Stillinger-Weber (force field) predicts that Cd4HgS5 in P3m1 (+0.8% uniaxial strain along [0001]) has a strain energy Es of 0.520 meV per atom and a uniaxial stress (tension positive) of 0.837 GPa. GGA-PBE predicts that Cd6 S3 Se2 Te1 in No. 157 (uniaxially strained by -1.5% along [11̄00]) has a strain energy Es of 1.004 meV per atom and a uniaxial stress (tension positive) of -0.661 GPa. PET-OMat-S (machine-learned potential) gives cubic BAs in No. 216 (sheared by +1.12% between the [001] and [110] axes) a strain energy Es of 0.753 meV per atom and a σ_shear of 1.531 GPa. PBE+D3(BJ) gives 1T-PtSSe (under biaxial strain of +2.4% in the (0001) plane, other dimensions fixed) a strain energy Es of 17.12 meV per atom and an avg. in-plane stress (+ = tension) of 5.961 GPa.